{"compound": "Σ3 (110)/(114)[1-10] asymmetric tilt grain boundary in rock-salt ZrN", "method": "r²SCAN", "nearest-neighbor N-N distance (shortest) [Å]": 2.81, "smallest distance between an nitrogen atom and any zirconium atom [Å]": 2.12, "nearest-neighbor Zr-Zr distance (shortest) [Å]": 3.08}
{"compound": "Σ43 (335)[1-10] symmetric tilt grain boundary in rock-salt TiN", "method": "r²SCAN", "nearest-neighbor N-N distance (shortest) [Å]": 2.29, "smallest distance between an nitrogen atom and any titanium atom [Å]": 1.96, "nearest-neighbor Ti-Ti distance (shortest) [Å]": 2.56}